[PBEsol] MgHgS2 (No. 115), pressurized to 4 GPa (remark: without LO-TO splitting): highest Γ-point phonon frequency = 391 cm-1
[OFR2] ScPt3Al2 (No. 123), using the ScIr3Al2 cell parameters: DOS within ~0.2 eV of E_F = 0.388 states/eV per atom
[SCAN+rVV10] MgZnSe2 (P-4m2): volume = 24.1 Å3/atom
[r2SCAN] NiSiGe (No. 31), using the PtSiGe cell parameters: mean nearest-neighbour distance = 2.398 Å, mean distance between the nickel site and the 8 closest atoms = 2.573 Å
[WC] NaRhSSe (No. 160): volume = 19.3 Å3/atom
[PBEsol] Co2AuSi2 (No. 127): computed E_g = 0.00 eV
[PBEsol] Cd2Zn3S4Se (No. 119) (remark: without LO-TO splitting): highest Γ-point phonon frequency = 313 cm-1
[TASK] CsLaTe2 (No. 160), -2.4% uniaxial deformation along [11-20]: computed E_g = 2.82 eV
[LDA] Ge2SSe2Te (No. 156), using the Pt2SSe2Te cell parameters (remark: doubtful: it relaxed to a cell whose proportions differ from the given one's by over 8%): DOS within ~0.2 eV of E_F = 0.498 states/eV per atom
[PBEsol] Zn2TeS (No. 26): mean phonon thermal conductivity κ_ph at a temperature of 300 K = 11.68 W/(m K), κ_l,avg (300 K, no isotope scattering) = 12.41 W/(m K)
[PBEsol] Al2AsSb (I-42d): Θ_D (elastic) = 323.8 K
[r2SCAN] Pb6SnSe7 (No. 139): heat of formation = -0.64 eV per atom